Simulation summary

RPBE run on ZrSi in Cmcm (remark: not checked against measurements) finished: unbound Schottky defect formation energy per f.u. = 4.20 eV, antisite pair formation energy (non-interacting defects) = 7.77 eV, E_f(V_Zr + Zr_i) at infinite separation = 10.82 eV, E_f(V_Si + Si_i) at infinite separation = 6.45 eV
DFT (r2SCAN) run on tetragonal W₅Si₃ in I4/mcm, No. 140 (remark: not checked against measurements) finished: unbound Schottky defect formation energy per f.u. = 4.71 eV, antisite pair formation energy (non-interacting defects) = 2.23 eV, E_f(V_W + W_i) at infinite separation = 6.48 eV, E_f(V_Si + Si_i) at infinite separation = 6.18 eV